Calculated properties

crystal; space group; system; functional; remark; result
Ruddlesden-Popper Sr3Fe2O6; -; +1.2% biaxial strain in the (110) plane; PET-OMat-S (machine-learned potential); -; "energy relative to the unstrained cell 3.009 meV/atom; mean in-plane stress, positive in tension 2.711 GPa"
Bi2Se; P-3m1; -1.2% biaxial strain in the (10-10) plane; SevenNet-l3i5 (machine-learned potential); -; "energy relative to the unstrained cell 1.367 meV/atom; mean in-plane stress, positive in tension -0.567 GPa"
CuCoTiO4; Imma; -1% biaxial strain in the (001) plane; PET-OMAD-S (machine-learned potential); -; "energy relative to the unstrained cell 1.393 meV/atom; mean in-plane stress, positive in tension -2.252 GPa"
MnFe6Pt2Pd; P4mm; -0.5% uniaxial strain along [001]; SevenNet-l3i5 (machine-learned potential); doubtful: it relaxed to a cell whose proportions differ from the given one's by over 8%; "energy relative to the unstrained cell 0.020 meV/atom; uniaxial stress, positive in tension -0.123 GPa"
Cs4SeS4; P-43m; +4.5% biaxial strain in the (111) plane, other dimensions held; PBEsol+D3(BJ); -; "energy relative to the unstrained cell 16.47 meV/atom; mean in-plane stress, positive in tension 1.442 GPa"
vacancy-ordered double perovskite Cs2PdI6; -; +2% uniaxial strain along [110]; DFT-PBEsol; -; "energy relative to the unstrained cell 0.445 meV/atom; uniaxial stress, positive in tension 0.221 GPa"
Ge5SiN8; Pm; +1% uniaxial strain along [001]; MACE-MPA-0 (machine-learned potential); -; "energy relative to the unstrained cell 0.608 meV/atom; uniaxial stress, positive in tension 1.619 GPa"
SbVN2Cl2; -; ultrathin sheet, +0.8% biaxial strain in its plane; CHGNet 0.3.0 (machine-learned potential); -; "energy relative to the unstrained cell 0.800 meV/atom; mean in-plane stress, positive in tension 0.908 N/m"
MgZr2TiBi2; Immm; -1% biaxial strain in the (001) plane; MACE-MPA-0 (machine-learned potential); doubtful: it relaxed to a cell whose proportions differ from the given one's by over 8%; "energy relative to the unstrained cell 1.640 meV/atom; mean in-plane stress, positive in tension -1.190 GPa"
SnPtS4; Imma; +4.5% shear strain between [100] and [010]; PET-OMAD-S (machine-learned potential); -; "energy relative to the unstrained cell 2.749 meV/atom; shear stress 0.866 GPa"
indium bismuthide; Immm; +1% uniaxial strain along [100], other dimensions held; DFT-PBEsol; doubtful; energy relative to the unstrained cell 1.035 meV/atom
ZrTi4V2N7; R3m; -1% biaxial strain in the (0001) plane; DFT-PBE; doubtful; energy relative to the unstrained cell 3.083 meV/atom